Calculated properties

crystal, space group, case, functional, remark, result
tetragonal TiRuAl5, P4/mmm, -, r2SCAN+rVV10, -, DOS within ~0.4 eV of E_F 0.398 states/eV per atom
Th3P4-type Np3As4, -, "point defect Ti(Np), 16.7% Ti substitution", r2SCAN, -, DOS within ~0.4 eV of E_F 0.752 states/eV per atom; spin polarisation of the electronic states near the Fermi level 47.48 %; net magnetic moment of the simulation cell (spin only) 16.23 μ_B; largest atomic spin magnetic moment 3.498 μ_B
tetragonal TiFe2Al5, I4/mmm, "point defect Cd(Al) (13-fold site), 1/20 substitution", HSE06, "doubtful: the cells may differ in a second way, such as a distortion that only some of them made, so their differences needn't come from the stated change", DOS within ~0.4 eV of E_F 0.232 states/eV per atom; spin polarisation of the electronic states near the Fermi level 2.08 %; net magnetic moment of the simulation cell (spin only) 19.76 μ_B; largest atomic spin magnetic moment 2.896 μ_B
monoclinic Ba3Al2Bi4, C2/m, -, r2SCAN, -, DOS within ~0.4 eV of E_F 0.144 states/eV per atom
rhombohedral Ti5V2C3, R-3m, -, HISS, -, DOS within ~0.4 eV of E_F 0.446 states/eV per atom
YNi3AuB, P-31m, "Ga substituting for B, 1 in 6", r2SCAN, -, DOS within ~0.4 eV of E_F 0.455 states/eV per atom
monoclinic Hf3Zr2C2N3, C2/m, "point defect Bi(Hf) (next to 3 C and 3 N), 1/9 substitution", HSE03, -, DOS within ~0.4 eV of E_F 0.202 states/eV per atom
hexagonal MoN, P63/mmc, -, LDA, -, DOS within ~0.4 eV of E_F 0.437 states/eV per atom
tetragonal Sc2AgAl2, P4/mbm, "point defect Au(Ag), 1/6 substitution", HSEsol, -, DOS within ~0.4 eV of E_F 0.491 states/eV per atom
trigonal Pt2Ge, P31m, -, BEEF-vdW, -, DOS within ~0.4 eV of E_F 0.245 states/eV per atom
tetragonal BaMg8Al4, I4/mmm, -, HISS, -, DOS within ~0.4 eV of E_F 0.323 states/eV per atom
tetragonal Ba2CoZnN, P4/mmm, "point defect Ir(Co), 1/6 substitution", LDA, -, DOS within ~0.4 eV of E_F 0.634 states/eV per atom